Computed values

GGA-PBEsol gives the C interstitial at the 61.9° Σ17 (1 -5 5)/(-7 -1 1) asymmetric GB of CaF2-type CoSi2 (stability rank 14 (of 107 sites, from the most stable down) by ML interatomic potential, 0.99 solute atoms per nm² of area) (remark: not checked against measurements) an energy of segregation from the most favourable site in bulk CoSi2 (negative if exothermic) of 0.12 eV.
rev-vdW-DF2 predicts that the elementary step MoBr4* → MoBr3* + Br* on the Si termination of Mo3Si(110) at 5.9 nm⁻² I precoverage (slab cell with a surface area of 1.35 nm²) (remark: this method missed its lab check on clean surfaces' barriers; any barrier to entering the layer is left out) has a transition-state energy referenced to the vapor-phase reactant of 0.13 eV.
RPBE on r²SCAN geometries gives vacancy-mediated Bi diffusion in TiAlN2 [I41/amd] (ordered alloy, substitutional on the N site, paired with a N vacancy) (remark: not checked against measurements) an E_b(solute–vacancy), with E_b > 0 for attraction of 1.10 eV.
r²SCAN gives dangling bond on a silicon atom with two Si and one O nearest neighbors, in the vicinity of the Al2O3/Si(001) interface (0.6 Å into the Si from interface 2, the lower (001) face of Si against Al2O3, total charge 0, reaction: Si• + HF → Si-F + H) (remark: one path at one site in one model; the released atom ends up bonded, not free; an end point may not be fully relaxed; the path dips below its start; not checked against measurements) a reaction energy of -0.80 eV.
HSE06 ΔSCF on r²SCAN+rVV10 geometries predicts that a C atom (in a molecule with no bond to the surface; bonded to N and 2 C; C-N 1.36 Å, C-C 1.39 to 1.41 Å) of intact adsorbed benzotriazole on Si(100)-(2×1) with one OH and one H coadsorbed on each dimer in a non-alternating arrangement along the row (surface coverage 0.85 nm⁻²) (remark: its lab check passed, but had no case like this; the surface is metastable, as it has a lower form) has a C 1s core-level binding energy (CLBE, from the surface's pre-adsorption vacuum level, aligned to one measured peak) of 291.32 eV.
HSE gives Zr substituting for Hf next to Zr substituting for Hf in HfO2 [Pca21] (charge -1, spin 1/2, about C1 symmetry, nucleus: Hf with 7 O at 2.06 to 2.23 Å, 3.51 Å from the atom with the most spin) (remark: hardly checked against measurements for such a metal; the electron may be partly the host's own; the isotropic part lacks core polarization) a smallest-magnitude principal value of the ¹⁷⁷Hf hyperfine tensor of 25.8 MHz, an intermediate-magnitude principal value of the ¹⁷⁷Hf hyperfine tensor of 27.5 MHz and a ¹⁷⁷Hf principal hyperfine coupling constant (largest in magnitude) of 28.3 MHz.
r²SCAN gives an O atom (neighbours Ga at 1.82 Å (which has 4 O), Ga at 1.92 Å (5 O), Ga at 2.02 Å (5 O)) in amorphous In-Ga oxide (In:Ga = 1:5) (defect-free, quenched sample 8) (remark: not checked against measurements; a learned potential made the glass) an initial-state O 1s core-level binding energy shift relative to the O average in the defect-free film of -0.40 eV.
LC-ωPBE-D3(BJ)/SMD//B3LYP-D4 with no outer waters predicts that the aqueous conversion of [Ce(C5H8NO2)(H2O)7]²⁺ (tricapped trigonal prismatic, doublet, ligand bound by 1 amine N and 1 carboxyl O) to [Ce(C5H8NO2)(H2O)7]²⁺ (square antiprismatic, doublet, ligand bound by 1 carboxyl O) (ligand, in any protonation state: L-prolinate) (remark: not checked against measurements) has a standard Gibbs free energy change at 25 °C of 6.8 kJ mol⁻¹.
HSE predicts that Si on B's site next to a vacancy of B in h-BN [P63/mmc] (at the measured lattice, charge -1, spin 1/2, about C1 symmetry, nucleus: N with 2 B at 1.39 Å, 2.61 Å from the atom with the most spin) has an a_iso(¹⁴N) of 71.0 MHz, a ¹⁴N anisotropic hyperfine constant b (A∥ = a + 2b) of 12.9 MHz, a ¹⁴N nuclear quadrupole coupling constant of 1.12 MHz, an EFG asymmetry parameter η of 0.68, a ∫(ρ↑ − ρ↓) dV over the atom's Voronoi cell of 0.260 electrons and a s contribution to the site's PAW-sphere spin magnetisation of 0.027 electrons.
r²SCAN+rVV10 predicts that the reaction Si-Si + H2 → Si-H + H-Si of one molecule with one Si-Si bond in silicon-rich hydrogenated amorphous silicon nitride (SiN:H) with 13% H (modelled as Si52N56H16) (at one 2.37 Å bond picked for a low product, with the attacked Si bonded to 3 N and 1 Si, and the leaving Si to 3 N and 1 Si at angles of 98°, 98° and 117° to the bond, before the molecule comes) (remark: the glass is a bond-switching model) has a Bader charge on the attacked Si atom of 2.43 e and a Bader charge on the leaving Si atom of 2.12 e.
r²SCAN+rVV10 predicts that the band of the antisymmetric Si-C stretch of CH3 bonded to Si (mixed with the rock of CH3 bonded to Si; 2 modes per cell) at the reacting site before the step SiMe3* → SiMe2* + Me* (earlier: SiMe3(NMe2) dissociates at its bond to NMe2) on pristine Ir(111) (1.0 nm² per periodic cell) (remark: not checked against measurements) has an infrared intensity per cell for polarization perpendicular to the surface of 0.2 km/mol.
r²SCAN ΔSCF on r²SCAN+rVV10 geometries predicts that an N atom (in a molecule with no bond to the surface; bonded to 2 C and Ta; N-C 1.45 Å, N-Ta 1.97 Å) of intact adsorbed Ta(NMe2)5 on bare NiAl(110) (coverage 1.08 per nm²) (remark: not checked against measurements; the hole is probably overscreened in this small cell; a charge-transfer final state, so the main line may lie higher) has a core-level N 1s binding-energy shift (relative to N bonded to 2 C and Ta in gaseous Ta(NMe2)5, 1.45, 1.45 and 1.98 Å from its heavy neighbours, after adding the adsorbate-free surface's work function) of 0.27 eV and a final-state (screening) part of the N 1s shift (relative to N bonded to 2 C and Ta in gaseous Ta(NMe2)5, 1.45, 1.45 and 1.98 Å from its heavy neighbours, after adding the adsorbate-free surface's work function) of -0.53 eV.
harmonic transition-state theory on RPBE//rev-vdW-DF2 gives Ta(CH3O)2* + NH2* formation from Ta(CH3O)2(NH2)* on the (10-11) plane of ε-TaN with a terminating N layer a lg(k_fwd/s⁻¹) at 200 °C of 9.0, a lg(k_fwd/s⁻¹) at 300 °C of 9.9, a lg(k_fwd/s⁻¹) at 400 °C of 10.5 and a log10 of the reverse rate constant in s⁻¹ at 300 °C, per site at unit coverages of 4.2.
PBEsol + transition-state theory with r²SCAN vibrations predicts that the Mo adatom on the Si-terminated (112) surface of C11b MoSi2 (lowest-energy surface reconstruction found within the (1×1) cell) (remark: the same calculation in r2SCAN missed its lab check on pure metals' adatoms; a lower path may exist; may depend on the cell's size; uses lower magnetic states in which it wasn't relaxed; this form of the face wouldn't be stable in equilibrium; may not be converged with the cell's size) has a log10 surface mass diffusivity δD [cm³/s], stoichiometric crystal, [11-1] direction, 100 °C of -58.9, a log10 surface mass diffusivity δD [cm³/s], stoichiometric crystal, [11-1] direction, 300 °C of -41.2 and a log10 surface mass diffusivity δD [cm³/s], stoichiometric crystal, [11-1] direction, 400 °C of -36.3.
r²SCAN gives cleavage through a sheet of S on N sites in the (100) plane of TiN [Fm-3m] (S sheet, 2.79 per nm² or 1 per 4 primitive cells of the plane, charge-balanced cell, separation between atomic planes 2.12 Å apart, outermost atoms Ti and N on either side) (remark: not checked against measurements) a change in unrelaxed cleavage energy per S atom with respect to the pristine crystal of -1.28 eV, an ideal cleavage strength (rigid separation) of 27.2 GPa and a relative change in cohesive strength (peak traction) vs. the pure crystal of -15.0 %.
r²SCAN with a full core hole predicts that an O atom (neighbours Ga at 1.89 Å (which has 4 O), Ga at 1.97 Å (4 O), In at 2.20 Å (5 O); 1.97 Å from the defect) at an O vacancy (charge +2; the missing O was bonded to 1 In and 2 Ga; nearest metals Ga at 2.0 Å, In at 2.0 Å, Ga at 3.0 Å, Ga at 3.1 Å and Ga at 3.5 Å) in amorphous In-Ga-Zn oxide (In:Ga:Zn = 2:3:1) (1 eV broadening, energy scale calibrated to ZnO's measured peak) (remark: not checked against measurements; a learned potential made the glass) has an O K-edge XANES peak height (absolute cross section, peak 1 of 4) of 1.22 Mb, a X-ray absorption cross-section σ at the 2nd of 4 O K-edge peaks of 0.70 Mb, a maximum cross-section of the 3rd of 4 peaks in the O K-edge absorption spectrum of 0.56 Mb and a σ_abs at the 4th of 4 O K-edge maxima of 0.47 Mb.
binary-encounter-Bethe (BEB) theory on G0W0 levels//ωB97X-D3(BJ) gives gaseous VCl3(OSiMe3) (name: trichloro(trimethylsiloxo)vanadium) (remark: not checked against measurements) a total EI cross section (70 eV) of 27.5 Å², a total EI cross section (100 eV) of 26.7 Å², a total EI cross section (200 eV) of 21.2 Å², a total EI cross section (500 eV) of 12.4 Å² and a total EI cross section (1000 eV) of 7.49 Å².
PBEsol on r²SCAN+rVV10 geometries predicts that a (111) superlattice of perovskite CaTiO3 and CaHfO3 (3 and 1 cation planes in turn, stress-free, space group P21/c, pseudocubic axes a ≤ b ≤ c) (remark: this method missed its lab check) has an ε_∞,aa of 5.73, an ε_∞ (E ∥ b) of 5.74 and a clamped-ion dielectric constant in the c direction of 5.74.
GGA-PBEsol gives the band of the symmetric N-C stretch of CH3 bonded to N (3 modes per cell) at the reacting site after the step O-H* + Hf(NMe2)4 → O-Hf(NMe2)3* + HNMe2 on β-Si3N4(0001) functionalized with OH at 6.0/nm² and NH at 6.0/nm² (1.5 nm² per periodic cell) (remark: not checked against measurements; the product may have lower forms) an infrared intensity per cell for polarization perpendicular to the surface of 200 km/mol.
HISS predicts that a Ga dangling bond (backed by three N) with added OH near the interface of Si3N4 on the polar faces of GaN (0.6 Å into the GaN from interface 1, the Ga face, (0001), of GaN against Si3N4) (remark: one site in one model; shallow levels aren't counted; a lower structure may be missing; its depth differs with its charge) has a stable charge state for E_F from E_V to E_C in GaN of 0.00 e.
HSE gives a near-interface Ge vacancy in SiO2/Si0.5Ge0.5(001) (Si0.5Ge0.5 pseudomorphic to Si) (2.0 Å deep in Si0.5Ge0.5 from interface 2, site coordinated by 1 Ge and 3 Si) (remark: one site in one model; one charge is only metastable; the defect moves or rebonds away from this site; includes a wider rearrangement of the stack; not converged with the cell's size; this method missed its lab check; includes rebonding) an ε_vert(+1→0) − E_VBM(Si0.5Ge0.5) of -0.01 eV and a 1D configuration coordinate offset ΔQ, charge states +1/0 of 31.1 amu^½ Å.
DD-PBE0 on HSE06 geometries predicts that Cl on C's site next to Ga on Si's site in 4H-SiC [P63mc] (4H polytype, charge +1, spin 1/2, on the hexagonal site of C and the hexagonal site of Si, about Cs symmetry, nucleus: Ga with 3 C at 1.93 Å and 1 Cl at 2.36 Å, part of the defect, 3.9 Å from the atom with the most spin) has a nuclear quadrupole coupling constant (NQCC) of gallium-69 of 105 MHz and a ∫(ρ↑ − ρ↓) dV over the atom's Voronoi cell of 0.000 electrons.
r²SCAN+rVV10 gives an MFM capacitor at 0 V (ferroelectric: Pca21 Hf0.5Zr0.5O2 (001), both electrodes: Si-terminated CoSi2 (001)) (8 cation planes thick, ordered alloy, fluorite-type CoSi2 strained to fit the film, abrupt single-domain model, polarization counted from cubic fluorite, with 1/2 O removed for each outermost cation at its top interface, polarized away from the top interface, at the interface that the polarization points away from) (remark: not checked against measurements; the electrode is strained by up to 5.1%) a number of contacts from film O to electrode Si, normalized by interface area of 3.8 per nm², a minimum d(O–Si) across the interface (film O, electrode Si) of 1.67 Å, an average O(film)–Si(electrode) contact distance of 1.67 Å, a number of contacts from film Hf to electrode Si, normalized by interface area of 15.1 per nm², a minimum d(Hf–Si) across the interface (film Hf, electrode Si) of 3.01 Å and an average Hf(film)–Si(electrode) contact distance of 3.20 Å.
LDA on r²SCAN+rVV10 geometries gives a free-standing (111) slab of monoclinic (P21/c) ZrO2 with 6 cation layers (2 substitutional La (Zr site, second cation layer) and 1 V_O per 49 Å² supercell, clean slab) (remark: the same calculation in r2SCAN+rVV10 missed its lab check) an energy change on moving La from the middle of the film to the given site (negative if favorable) of -0.698 eV per La.
one-shot HSE06 on r²SCAN+rVV10 orbitals and geometries predicts that the 6-cation-layer unsupported (101) slab of anatase TiO2 (space group I41/amd) (2 × 1 lateral supercell, no passivation, Sm_Ti ×2 and V_O ×1 per 39 Å² cell, dopants in the mid-slab layers) (remark: not checked against measurements) has a solution energy (taking up bixbyite Sm2O3 and giving off rutile TiO2) of 0.986 eV per Sm.
DD-RSH-CAM gives an interstitial As atom in ordered Mg0.125Zn0.875Se [F-43m] (atomically ordered alloy) (remark: a lower state may be missing; the guest may have taken a host atom's site; a further charge may be stable; this method missed its lab check) a most positive stable charge state of 3 e.
transition-state theory on rev-vdW-DF2//r²SCAN+rVV10 gives the reaction In(CH3)2* → InCH3* + CH3* (decomposition of an adsorbed fragment; the group's CH3 moves to a surface Ge atom that is three or more bonds from its site, and its In atom bonds to a surface Ge atom that is two bonds from its site) at the two atoms of one dimer (Ge-In(CH3)2 and Ge-CH3) on otherwise clean Ge(001)-2×1 (2.56 nm² cell) (remark: r2SCAN+rVV10 missed its lab check on barriers; the reference surface relaxed to a lower form) a log10 of the rate constant in s⁻¹ at 300 °C of 7.3, a log10 of the rate constant in s⁻¹ at 400 °C of 8.0 and a log10 of the rate constant in s⁻¹ at 500 °C of 8.5.
RPBE//rev-vdW-DF2 predicts that (CH3)3CNH2 adsorbed on Ru(0001) precovered with 1.3 hfac per nm² (1.59 nm² cell, hfac: hexafluoroacetylacetonate) (remark: the same calculation in rev-vdW-DF2 missed its lab check on clean surfaces; the clean surface's cell may differ in width) has a change in adsorbate binding energy from the clean surface (positive = weakened, negative = strengthened) of -0.17 eV.
r²SCAN with HSE06 band edges + a polaron self-interaction correction gives In on Sn's site in Zn2SnO4 [P4122] (in the growth that favours it most, with chemical potentials relative to the elements of -2.98 eV for In and -3.41 eV for Sn) (remark: not checked against measurements) a formation energy in the 0 charge state with the Fermi level at the valence band maximum of 1.91 eV.
DD-RSH-CAM gives vanadium substituting for Mg in ordered Mg0.75Cd0.25Te [P-43m] (atomically ordered alloy) (remark: spin-orbit coupling matters here, and is left out; less sure for a partly filled d or f shell; this method missed its lab check) a (+/0) level relative to the valence band maximum of 0.79 eV and a (+/0) level's depth below the conduction band minimum of 2.56 eV.
r²SCAN gives an ordered alloy with Se on 1 of 8 As sites in GaAs [F-43m] (F-43m Ga8As7Se cell, zero net charge, [111] tensile loading, transverse and shear stresses relaxed) a smallest gallium–selenium separation at maximum stress between atoms that were neighbours at zero strain of 2.54 Å, a d_max(Ga–Se) at peak stress over pairs that are neighbors at zero strain of 3.17 Å, a smallest gallium–arsenic separation at maximum stress between atoms that were neighbours at zero strain of 2.43 Å and a d_max(Ga–As) at peak stress over pairs that are neighbors at zero strain of 2.78 Å.
r²SCAN+rVV10//rev-vdW-DF2 gives Pt(CH2CHCH2)(a) → Pt(CH2CCH2)(a) + H(a) on the Pt(111) facet (remark: this method puts whole depositions too far uphill) a reaction energy at infinite separation of the adsorbed species of 0.17 eV.